DFT results

## GaN in the flat-layer P6_3/mmc-type hexagonal structure (planarity imposed), with Ca on 16.7% and Si on 16.7% of cation sites, clamped to the wurtzite phase's (0001) plane at +2% biaxial strain, one quasi-random Ga32Ca8Si8N48 cell
DFT (LDA) results
remark: not checked against measurements
a-axis lattice constant: 3.272 angstrom
c-axis length: 4.780 angstrom

## polar Pca2₁ phase of HfO$_2$ with 6.25 cat.% Sn, (001) film at 0% biaxial strain, one quasi-random Hf30Sn2O64 cell
DFT (r2SCAN) results
remark: not checked against measurements
a-axis lattice constant: 5.255 angstrom
lattice constant b: 5.027 angstrom
c-axis length: 5.062 angstrom